Computed values

* Y3InAl4O12 (R3, no. 146): PBEsol enthalpy of mixing ΔH_mix from the R32 end members InAlO3 and YAlO3 -3.389 meV/atom